Simulation summary

Crystal  Space group  System  Method  Result  observed
YCuZnIn  F-43m, No. 216  -  r2SCAN  Y 4d projected DOS at the Fermi level (states/eV per Y atom) 0.49; Cu 3d projected DOS at the Fermi level (states/eV per Cu atom) 0.050; Zn 3d projected DOS at the Fermi level (states/eV per Zn atom) 0.007; In 5s projected DOS at the Fermi level (states/eV per In atom) 0.014; In 5p projected DOS at the Fermi level (states/eV per In atom) 0.22  -
MoSi2-type OsAl2  -  Os-189 Moessbauer spectrometry  r2SCAN  Os Mössbauer isomer shift with respect to the ¹⁸⁹Ir source 0.52 mm/s  -
YPdAl11  C2/m, No. 12  -  r2SCAN  average atomic basin volume of yttrium from Bader analysis 16.8 Å3; average atomic basin volume of palladium from Bader analysis 27.9 Å3; average atomic basin volume of aluminum from Bader analysis 16.0 Å3  -
K2BiSbS4  P2/m, No. 10  -  r2SCAN shifted to the HSE06 gap + SOC  calculated absorption onset relative to the band gap 0.57 eV; photon energy hν at the 10 per micron onset of direct absorption 2.61 eV; α_dir(589 nm) 4.7 per μm; ideal PCE at 0.5 μm absorber thickness (direct transitions only) 16.6 %  -
BaSrRh2Ge2  P4mm, No. 99  -  r2SCAN+rVV10  mean atomic volume 26.6 Å³/atom  -
YbAcON  Pca21, No. 29  -  r2SCAN  atomization energy per atom 5.51 eV per atom; volumetric mass density 8.77 g/cm^3; formation energy with SOC -2.217 eV per atom  -
C20H24F6N6O2Si  P-1, No. 2  -  HSE06  calculated VBM–CBM gap 3.65 eV  -
Na3(CO3)Cl  R-3c, No. 167  -  r2SCAN + SOC  SOC-induced valence-band spin splitting 0.00 meV; spin-splitting coefficient αVB 0.00 eV Å; spin splitting ΔCB 0.00 meV; spin-splitting strength α in the conduction band 0.00 eV Å  -
Cu2Si  C2/m, No. 12  -  r2SCAN  R at λ = 450 nm 61 %; R at λ = 550 nm 64 %; R at λ = 633 nm 63 %; R at λ = 650 nm 63 %  -
RbSbSeO6  P312, No. 149  -  r2SCAN shifted to the HSE06 gap  refractive index extrapolated to infinite wavelength 1.74; ε_inf 3.02; index of refraction at 589 nm 1.76; double refraction at long wavelengths 0.071; birefringence Δn at 589 nm 0.078; Abbe number (νd) 40  -
TmFe2Ge2  I4/mmm, No. 139  -  r2SCAN  average Tm Bader charge 1.62 e; average Fe Bader charge 0.17 e; average Ge Bader charge -0.98 e  -
Tl3ScPa2Te6  C2/m, No. 12  -  r2SCAN+rVV10  distance between the nearest scandium and tellurium atoms 2.97 Å; distance between the nearest protactinium and tellurium atoms 3.10 Å; distance between the nearest thallium and tellurium atoms 3.38 Å  -
MnCu4Sn  F-43m  -  r2SCAN  average Mn Bader charge 0.80 e; average Cu Bader charge -0.22 e; average Sn Bader charge 0.09 e  -
Lu2Fe3Si5  P4/mnc, No. 128  -  r2SCAN  distance between the nearest iron and silicon atoms 2.29 Å; distance between the nearest lutetium and silicon atoms 2.70 Å  -
silver vanadium trioxide  P21/m, No. 11  -  r2SCAN  modulus of rigidity 14.6 GPa; Young's modulus 40.6 GPa; lateral contraction ratio ν 0.39; volumetric mass density 4.63 g/cm^3; B 51.9 GPa; universal anisotropy index A^U 6.9  AgVO3 (orthorhombic): density 5200 kg/m³, or 5.2 g/cm³
Tl5I2Br3  C2/m  -  r2SCAN+rVV10  first-order pressure coefficient of the electronic gap -144 meV/GPa; calculated derivative of the band gap with respect to ln V 2.56 eV; calculated slope of the minimum direct gap vs. ln(V/V0) 2.72 eV; B 17.8 GPa  -